Calculated properties

Formula; Space group; Case; Theory; Lowest optical phonon at the zone centre (negative if imaginary) [cm⁻¹]
AgCuCl2; P3m1, #156; -; DFT (PBE); 28.12
ordered Cd0.5Zn0.5Se; P3m1, #156; -; PET-OMAD-S+D3(BJ) (machine-learned potential); 36.98
NiZnSn2; P-3m1, #164; -3% biaxial strain in the (0001) plane, other dimensions held; DFT-LDA; 154.2
ordered CdSe0.25S0.25Te0.5; P4/mmm, #123; -; PET-OMat-S (machine-learned potential); -70.72
molybdenum diselenide; -; nanosheet, +3% biaxial strain in its plane; PET-OMAD-S (machine-learned potential); 159.1
cesium lithium chromate; F-43m, #216; -; AM05; -33.72
2H-tungsten telluride; P63/mmc, #194; -; DFT-LDA; 29.62
barium ditelluride; I4/mcm, #140; +2% biaxial strain in the (001) plane; DFT (PBEsol); -25.03